Computed values

| Formula | Case | Functional | Length of the shortest adsorbate-to-surface C-Ru bond [Å] | Largest change in C-H bond length on adsorption [Å] |
|---|---|---|---|---|
| Ru(0001) with adsorbed CH3 and no other surface species or termination layer | molecular adsorption, coverage 0.99 nm⁻² | r²SCAN+rVV10 | 2.28 | 0.037 |